First-principles data

1. NiCu6Al [P4/mmm]: EAM (force field) compression modulus 94 GPa
2. LiAg3HfTe4 [P-43m]: PBEsol compression modulus 33 GPa
3. Zr2I5Cl [Amm2]: r2SCAN+D3(BJ) compression modulus 12 GPa
4. FeRhPtAu5 [Pmm2]: r2SCAN compression modulus 173 GPa
5. FeCo4Ga3 [P4/mmm]: PET-OMat-S (machine-learned potential) compression modulus 173 GPa
6. Ti2MoNi [P4/mmm]: HSE06 compression modulus 172 GPa
7. WRu6 [Immm]: PET-OMAD-S (machine-learned potential) compression modulus 311 GPa
8. AlMo5W3 [Imm2]: PET-OMat-S (machine-learned potential) compression modulus 242 GPa